First-principles data

Formula, System, Method, Remark, Atomic spin population (Voronoi partitioning) [electrons], PAW-sphere s spin population of the atom [electrons], p-orbital spin population in the atom's PAW sphere [electrons], d-projected spin magnetization within the atom's PAW sphere [electrons]
m-HfO2, "defect pair of silicon incorporated on the hafnium sublattice and strontium incorporated on the hafnium sublattice (SiHf–SrHf), charge -1, spin 1/2, about C1 symmetry, nucleus: Si with 5 O at 1.67 to 1.84 Å, part of the defect, 3.0 Å from the atom with the most spin", HSE06, this charge is never the stable one, -0.003, -0.002, -0.004, 0.001